Computed values

When diffusion of interstitial Pt in ordered zinc-blende InGaAs2 (neutral charge state) is calculated with RPA+ on r²SCAN's orbitals, the migration energy for three-dimensional diffusion is 0.63 eV.
When the (101) surface of YRh2Ge2 (I4/mmm) (ending in half a plane of Y over Rh) is calculated with DFT-r2SCAN, the direction-averaged surface stress (tensile positive) is 0.1 N/m.
When F replacing O in orthorhombic CaSe2O5 (Pbca) (Wyckoff position 8c at (0.1, 0.52, 0.18)) is calculated with DD-RSH-CAM (remark: further charges may be stable), the (0/+1) donor level above the valence band is 3.27 eV, the (0/+1) donor level below the conduction band is 3.31 eV, the (−1/0) acceptor level above the valence band is 4.28 eV and the (−1/0) acceptor level below the conduction band is 2.31 eV.
When an Al-on-Ti antisite in rhombohedral MgAl2TiO6 (magnesium aluminum titanium oxide) (R3) is calculated with r²SCAN with HSE06 band edges, the (−1/0) acceptor level above the valence band is 1.41 eV and the (−1/0) acceptor level below the conduction band is 3.83 eV.
We ran DD-RSH-CAM on the S vacancy in monoclinic Sc2S3 (scandium sulfide) (C2/m) (atomic position 4i: 0.26, 0, 0.76) (remark: further charges may be stable) and found that its (+1/+2) double donor level above the valence band is 2.23 eV, its (+1/+2) double donor level below the conduction band is 0.06 eV, its (0/+1) donor level above the valence band is 2.27 eV and its (0/+1) donor level below the conduction band is 0.01 eV.
We ran r²SCAN+rVV10 with HSE06 band edges on F replacing Se in trigonal MgCdSe2 (magnesium cadmium selenide) (P3m1) (Wyckoff position 1b at (1/3, 2/3, 0.11), growth conditions that minimize the defect formation energy) (remark: further charges may be stable) and found that its defect formation energy ΔHD,q (q = +1, EF = EV) is 0.26 eV and its defect formation energy ΔHD,q (q = -1, EF = EV) is 4.24 eV.
We ran DFT-HSE06 on the (10-14) surface of rhombohedral SbI3 (R-3) (ending in I (out of SbI2) over half a plane of I, SbI (out of SbI2) and SbI2, from the bulk band edges) and found that its electron affinity is 3.84 eV.
When the Ge vacancy in tetragonal ZrGeO4 (I41/a) is calculated with DFT-HSE06 (remark: further charges may be stable), the (−4/−2) transition level above the valence band is 2.46 eV and the (−4/−2) transition level below the conduction band is 3.32 eV.
When a complex of Mg replacing Hf and Mg replacing Hf in monoclinic HfO2 is calculated with DFT-r2SCAN (remark: Mg_Hf–Mg_Hf(-4) may not be converged), the Eb (energy released on pairing) for Mg(Hf)^{-2} + Mg(Hf)^{-2} ⇌ (Mg(Hf)-Mg(Hf))^{-4} is -0.69 eV.
When tetragonal PbO (lead oxide) (P4/nmm) is calculated with r²SCAN+rVV10, the E_exf is 22.2 meV/Å^2, the E_exfol/atom is 88 meV/atom, the ionisation energy I of the free-standing layer is 4.97 eV and the electron affinity of the monolayer is 1.73 eV.
We ran DFT-r2SCAN on the (101) facet of chalcopyrite CuFeS2 (terminated by Cu over S and Cu, from the bulk band edges) and found that its ionization potential is 5.78 eV.
We ran DFT-r2SCAN on a neutral Ba vacancy in Ba3Rh4Ge4 (I-43m) (Ba-rich) and found that its E_f (unrelaxed) is 2.83 eV and its change in total magnetic moment is 0.0 μB.